Computed values

Formula, Symmetry, Case, Theory, Remark, Result
Sn8AuAg, "C222, orthorhombic", -, MS2, doubtful: it includes the strain energy of another functional's geometry, formation energy -0.07 eV per atom
FeZr2Si2, "C2/m, monoclinic", -, LDA, doubtful: it includes the strain energy of another functional's geometry, formation energy -0.89 eV per atom
VCo2Pt, P4/mmm, -, SevenNet-0 (machine-learned potential), without LO-TO splitting, highest zone-center phonon 203 cm⁻¹
BiSe2, P-1, at 2 GPa, r²SCAN+D3(BJ), -, volume 27.5 Å³ per atom